Computed values

Within evGW0@PBEsol, orthorhombic InSe (indium(II) selenide) (space group Pnnm) is found to have a calculated band gap of 1.7 eV. Experiment gives InSe (phase not stated) a band gap of 1.2 eV (direct, bulk).

TiIrCoGe (space group I-4m2) (+2% uniaxial strain along [001], other dimensions held) was studied in hybrid DFT (HSE06), where its calculated band gap equals 0.0 eV.

orthorhombic Mg4 S1 Te3 (space group Pmm2) was studied in DFT-PBEsol, where its calculated band gap equals 1.7 eV.

Within rev-vdW-DF2, rhombohedral Hg4 S1 Se2 Te1 (space group R3m) is found to have a calculated band gap of 0.0 eV.